Calculated properties

With PBE0-D3(BJ), we obtain for the gas-phase reaction WO2(NH2)2 → WO2(NH2) + NH2 a W-L bond length in the reactant (L = leaving ligand, bound through N) of 1.938 Å, a sum of Wiberg-Mayer bond orders to the leaving ligand of 0.98, a relaxed stretching force constant of the bond being broken of 417 N/m, a Bader charge of the leaving ligand in the reactant of -0.47 e and a De to unrelaxed fragments of 444 kJ mol⁻¹. With PBE0-D3(BJ) on r²SCAN+rVV10 geometries, we obtain for one H2O molecule in glassy Al₃O₃N (min.-energy site, 1 cell, d(center–nearest atom) = 1.6 Å in pristine glass, min. contact d(H···O) = 1.52 Å) (remark: not checked against measurements; a learned potential made the glass; bonds of the glass change; for the intact gas, which may also react with the glass) a solution energy E_sol (gas-phase reference, negative = bound) of 0.33 eV. With DFT (r2SCAN), we obtain for N on B's site in BN (F-43m) (in its lowest form at each charge) (remark: not checked against measurements) a (+1/0) level relative to the valence band maximum of 2.37 eV, a dε(+1/0)/dP, referenced to the VBM of 2 meV/GPa and a pressure coefficient of EC − ε(+1/0) of 1 meV/GPa. Calculations on gaseous Ta(OMe)2⁺ (triplet, cation of: dimethoxotantalum) with PBE0-D3(BJ)//ωB97X-D3(BJ) (remark: the singlet is spin-contaminated, so the true gap may differ much; a ground state's spin is unsure) yield a singlet–triplet electronic energy gap (ES − ET) of 0.04 eV. With DFT (r2SCAN), we obtain for niobium boride (Nb₃B₄) (Immm) (structure optimized with r2SCAN, axes chosen so that c > b > a) a specific Sharvin conductance, (001) plane of 0.620 ×10¹⁵ S/m², a specific Sharvin conductance, (100) plane of 0.813 ×10¹⁵ S/m², a specific Sharvin conductance, (010) plane of 0.721 ×10¹⁵ S/m², a specific Sharvin conductance, (110) plane of 0.730 ×10¹⁵ S/m², a specific Sharvin conductance, (101) plane of 0.806 ×10¹⁵ S/m² and a specific Sharvin conductance, (011) plane of 0.717 ×10¹⁵ S/m². Calculations on the gas-phase dissociative electron attachment e⁻ + HfCl(OMe)3 → HfCl(OMe)2⁻ + OCH3 with PBE0-D3(BJ)//ωB97X-D3(BJ) (remark: not checked against measurements) yield a 0 K thermochemical threshold energy of 4.42 eV. With DFT (r2SCAN), we obtain for an O atom (bonded to 4 In; 2.38 Å from the defect) at an O vacancy holding one H (charge +1; as H on metal; the missing O was bonded to 3 In and 1 Zn; nearest metals Zn at 1.7 Å, In at 2.2 Å, In at 2.5 Å, In at 2.6 Å and In at 3.4 Å) in amorphous 3:1:2 indium-gallium-zinc oxide (remark: such values missed their lab check; a learned potential made the glass; includes a lasting rearrangement of the glass) an oxygen-17 quadrupolar coupling C_Q of 0.97 MHz and an EFG asymmetry parameter η of 0.81. Calculations on the GaFBr⁻ + F dissociation channel of electron attachment to an isolated GaF₂Br molecule with B2GP-PLYP-D3(BJ)//ωB97X-D3(BJ) (remark: not checked against measurements) yield a 0 K thermochemical threshold energy of 2.14 eV. Calculations on Hᵢ–Oᵢ in beta-Si₃N₄ (total magnetization (μB): 1 for q = 0, 0 for q = -1, metastable minimum for q = 0) with hybrid DFT (HSE06) (remark: one charge is never the lowest (negative U); such values missed their lab check) yield an effective phonon energy ħΩ in charge state 0, along the 0/-1 configuration coordinate of 41 meV, a lattice relaxation energy in charge state -1, starting from the relaxed structure of charge state 0 of 1.46 eV, a Huang–Rhys factor on the q = -1 potential energy surface, starting from the q = 0 structure of 30, an effective phonon energy ħΩ in charge state -1, along the 0/-1 configuration coordinate of 44 meV and an emission linewidth at 0 K for electron capture by the 0 charge state of 0.60 eV. With hybrid DFT (HSE06), we obtain for wurtzite AlN containing 16.7 at.% yttrium relative to total cations (zero stress, one Al₄₀Y₈N₄₈ special quasirandom structure (SQS)) (remark: the same calculation in r2SCAN+rVV10 missed its lab check) an ε∞ perpendicular to c of 4.56 and an ε∞ (E ∥ c) of 4.70. With hybrid DFT (HSE06), we obtain for polar orthorhombic (Pca21) Hf₀.₇₅Zr₀.₂₅O₂ (zero stress, one Hf₂₄Zr₈O₆₄ special quasirandom structure (SQS)) an a-axis lattice parameter of 5.250 Å, a lattice parameter b of 5.040 Å and a lattice parameter c of 5.067 Å. With r²SCAN+rVV10, we obtain for zinc blende AlN co-doped with 16.7% Mg and 8.33% V on the cation sites (zero stress, one Al₃₆Mg₈V₄N₄₈ special quasirandom structure (SQS)) a Q_Bader(Al), mean of 2.49 e, a Q_Bader(V), mean of 1.99 e, a Q_Bader(Mg), mean of 1.69 e and a Q_Bader(N), mean of -2.31 e. Calculations on the reaction EtSH → C2H5S* + H* (EtSH = ethanethiol) on bare Ru(0001) (1.01 nm² cell) with r²SCAN+rVV10 yield a Bader net atomic charge of the reacting Ru at the saddle point of -0.03 e, a Bader net atomic charge of the reacting S at the saddle point of -0.15 e and a Bader net atomic charge of the reacting H at the saddle point of -0.03 e. Calculations on the gas-phase ion-pair formation e⁻ + MgCpBr → MgCp⁺ + Br⁻ + e⁻ with CCSD(T)//ωB97X-D3(BJ) (remark: not checked against measurements) yield a 0 K thermochemical threshold energy of 7.57 eV. Calculations on gaseous FeF(CO)3 (name: tricarbonylfluoroiron) with PBE0-D3(BJ)//ωB97X-D3(BJ) (remark: a ground state's spin is unsure) yield a ΔEel(quartet → doublet) of 0.14 eV. Calculations on adsorbed Al(C₂H₅)₂F on Al-terminated Al₃Ta(110) with r²SCAN+rVV10//rev-vdW-DF2 (remark: the same calculation in rev-vdW-DF2 missed its lab check) yield an adsorption energy ΔE_ads (exothermic negative) of -2.01 eV and an energy of formation from Al(s), CH₄(g), HF(g) and H₂(g) of -0.18 eV. Calculations on an isolated Rh atom adsorbed on the clean α-Al₂O₃(0001) surface with rev-vdW-DF2 (remark: the same calculation in r2SCAN+rVV10 missed its lab check on metal adatoms) yield a ΔE_ads from the free atom (negative = exothermic) of -2.299 eV. Calculations on a free-standing (101) film of 6 cation layers cut from rutile (P42/mnm) GeO2 (2×1 cell, with 1 NH3 taken up on each face per 46 Å² cell) with r²SCAN+rVV10 (remark: not checked against measurements) yield a mean QTAIM charge of the cations in cation plane 1 from the surface (top and bottom averaged) of 2.47 e, a mean QTAIM charge of the cations in cation plane 2 from the surface (top and bottom averaged) of 2.59 e and a mean QTAIM charge of the cations in cation plane 3 from the surface (top and bottom averaged) of 2.59 e. Calculations on randomly placed interstitial O atoms in TaSi2 (P6222) (3.2 per 100 lattice sites) with DFT (PBEsol) (remark: the interstitials may not be on their most stable site) yield an rms displacement u_rms of atoms from their lattice sites of 0.12 Å, a largest principal strain against the perfect crystal at equal volume (in any cell, uncertain by up to 2 points) of 0.4 %, a mean coordination number (CN) of an interstitial with Si atoms of 2 and a mean coordination number (CN) of an interstitial with Ta atoms of 0.3. With rev-vdW-DF2//r²SCAN+rVV10, we obtain for the reaction [C4H7O2]* + HfCp(NMe2)3 → NMe2* + [C4H7O2]Hf(C5H5)(NMe2)2* (HfCp(NMe2)3 = (cyclopentadienyl)tris(dimethylamido)hafnium) at a full inhibitor layer of butanoic acid (bound by nPrCOOH + OH* → C4H7O2* + H2O; 5.0 per nm²), less one molecule per cell, on amorphous HfO₂ with 6.7 OH/nm² (1.19 nm² of surface per supercell) (remark: not checked against measurements; from a constrained structure, not a true saddle; one patch of a glass that a learned potential made) an ETS relative to the separated reactants of 3.55 eV and an activation energy from the adsorbed state of 4.35 eV. Calculations on a Co atom (bonded to 7 C, and to Rh of the surface) of intact adsorbed CoCp(CO)2 on clean (111) surface of rhodium (adsorbed at a surface density of 1.01 × 10¹⁴ per cm²) with RPBE ΔSCF on r²SCAN+rVV10 geometries (remark: its lab check passed, but had no case like this; its calibration, in a metal, may not carry over; at best metastable, as a reacted form is lower; less sure for a transition metal in a compound) yield a Co 2p3/2 binding energy (referenced to the Fermi level, calibrated to one measured line) of 778.77 eV. With r²SCAN + a Boltzmann size-effect model, we obtain for the Sr-Au compound SrAu₅ (P6/mmm) (J ∥ [0001] on (101̄0), single crystal, Fuchs-Sondheimer-type diffuse surfaces with p = 0) (remark: not checked against measurements; its bulk resistivity comes from a calculation that missed its lab check) an electrical resistivity as a 5 nm thin film at 295 K of 14.3 μΩ-cm, an electrical resistivity as a 10 nm thin film at 295 K of 11.4 μΩ-cm and an electrical resistivity as a 20 nm thin film at 295 K of 9.84 μΩ-cm. With r²SCAN+rVV10, we obtain for an O atom (in OH; bonded to H, and to Ti of the surface; donating an H bond to O; one of 2 alike) of reacted H2O2 (split into 2 × OH (on Ti)) on bare TiN (100) substrate (adsorbed at a surface density of 0.86 × 10¹⁴ per cm²) (remark: other products may be lower) a length of the O–H bond of 0.98 Å, an O(adsorbate)-Ti(surface) bond distance of 1.82 Å, a H···O distance as donor D in D–H···O of 1.89 Å and a vertical offset Δz from the highest non-H atom of the pre-adsorption surface of 2.0 Å. With r²SCAN+rVV10, we obtain for (Pb + Ta)-doped rutile TiO₂ (8-f.u. cell, Ti sites substituted with 1 Pb and 2 Ta) (most stable of the configurations tested, unstressed, monoclinic Cm) (remark: not checked against measurements) an O character of the VBM of 0.51, a Pb character of the VBM of 0.33, a Ti character of the VBM of 0.14, a CBM Ti fraction of 0.87, a CBM Ta fraction of 0.08 and a CBM O fraction of 0.05. Calculations on the homogeneous gas reaction MoF₆ + CH₃ → MoF₅ + CH₃F (abstraction route) with ωB97M-V//ωB97X-D3(BJ) (remark: this method missed its lab check on transition metals' reaction enthalpies) yield a 298 K reaction enthalpy of -120.0 kJ mol⁻¹, a reaction Gibbs energy ΔrG at 100 °C and 1 bar of -134.8 kJ mol⁻¹, a reaction Gibbs energy ΔrG at 200 °C and 1 bar of -138.0 kJ mol⁻¹, a reaction Gibbs energy ΔrG at 300 °C and 1 bar of -140.8 kJ mol⁻¹ and a reaction Gibbs energy ΔrG at 400 °C and 1 bar of -143.2 kJ mol⁻¹. With r²SCAN + Landauer transport, we obtain for the D513 Ni2Al3(11-20) / 3 O atoms per nm² / D513 Ni2Al3(11-20) junction (stacking from bottom to top, close-packed rows parallel) (remark: this method missed its lab check on sharp joins of pure metals; an idealized interface) a resistance–area product (RA) of 0.841 fΩ m², a mean electron reflection probability of 32.2 % and a Landauer–Büttiker conductance per unit area of 0.3828 ×10¹⁵ S/m². Calculations on the reaction [ScBr3]2(g) → 2 ScBr3(s) with rev-vdW-DF2 (remark: this method missed its lab check, putting depositions too far uphill) yield a reaction energy without zero-point or thermal corrections of -2.66 eV, a Gibbs free energy of reaction at 200 °C and 1 bar partial pressure of each gas of -1.45 eV, a Gibbs free energy of reaction at 300 °C and 1 bar partial pressure of each gas of -1.22 eV and a Gibbs free energy of reaction at 400 °C and 1 bar partial pressure of each gas of -0.98 eV. With DFT (r2SCAN), we obtain for a Ga atom (neighbours O at 1.79, 1.83 and 1.88 Å; nearest metal Zn at 2.91 Å; 1.81 Å from the defect) at an O vacancy (charge +1; the missing O was bonded to 1 In, 1 Ga and 1 Zn; nearest metals Ga at 1.8 Å, In at 2.1 Å, Zn at 2.7 Å, Zn at 3.0 Å and Ga at 3.4 Å) in non-crystalline InGaZnO₄ (remark: a learned potential made the glass; this form is never the stable one in HSE06) a s-channel spin population in the atom's projector augmented-wave sphere of 0.042 electrons, a spin-up minus spin-down p occupancy of the atom's PAW sphere of 0.058 electrons and a d-projected spin population within the atomic PAW sphere of 0.015 electrons. Calculations on the etch step (*O)3SiCl + HF(g) + H2O(g) → (*O)3SiF + HCl(g) + H2O(g) (HF replacing Cl, with H2O as the proton's relay) on α-cristobalite SiO₂ cut along the (101) plane and hydroxylated to 4.9 Q³ Si–OH groups per nm² (simulation box with 1.63 nm² in-plane area) with r²SCAN+rVV10 yield a vacuum-referenced highest occupied eigenvalue of the slab prior to the step of -8.23 eV, a position of the slab's lowest empty level prior to reaction, with the vacuum level set to zero of -1.58 eV, a position of the slab's highest occupied electronic level after the step and loss of any gaseous product (vacuum level set to zero) of -8.20 eV and an E_LUMO − E_vac of the slab (after the step, any gaseous product desorbed) of -1.60 eV. Calculations on a Si atom (bonded to 4 Si at 2.35 to 2.38 Å; 1.7 Å into the Si from the Si/SiO2 interface at the channel's lower face) in a stack of HfO2/SiO2 on Si(001) (model 2) with r²SCAN ΔSCF on HSE06 geometries (remark: atoms' shifts narrowly missed their lab check; one small model of the interface; the frozen core made Si's shifts 12% too large in test molecules) yield a Si 2p CLS vs. mean BE inside the Si of -0.15 eV. With r²SCAN+rVV10, we obtain for wurtzite GaN containing 8.33 at.% lanthanum relative to total cations ((0001) growth plane, +1% biaxial strain, one quasi-random Ga₄₄La₄N₄₈ simulation cell, free of domain walls) (remark: this method missed its lab check) a piezoelectric modulus d33,f of a laterally clamped film along the surface normal of 3.22 pm/V. With DFT (r2SCAN), we obtain for indium phosphide (InP) (F4̄3m) (uniaxial deformation normal to the (100) planes, Poisson effect suppressed) an energy relative to the unstrained structure at 36% tensile strain of 723.7 meV atom⁻¹, an energy relative to the unstrained structure at 39% tensile strain of 817.4 meV atom⁻¹, an energy relative to the unstrained structure at 42% tensile strain of 910.6 meV atom⁻¹ and an energy relative to the unstrained structure at 45% tensile strain of 1002.5 meV atom⁻¹.